Calculated properties

CoCu2In3 (Cmmm), (021) surface / DFT-r2SCAN / surface energy γ 1.12 J m⁻²
Be8Ge8BiP15 (P1), (010) surface / DFT-r2SCAN / surface energy γ 1.02 J m⁻²
KScTe2 (R-3m), (10-11) facet / r2SCAN+rVV10 / surface energy γ 0.50 J m⁻²
HoPd2Sn (Fm-3m), (331) surface / DFT-r2SCAN / surface energy γ 1.27 J m⁻²